DFT results

With hybrid DFT (HSE06), we obtain for the C_Al-V_Al associate in alpha-Al2O3 (R-3c, #167) (charge 0, spin 1, about C1 symmetry, nucleus: O with 4 Al at 1.86 to 2.04 Å, 9.98 Å from the atom with the most spin) (remark: the ground state is unsure) a net p spin on the atom (in its PAW sphere) of 0.111 electrons.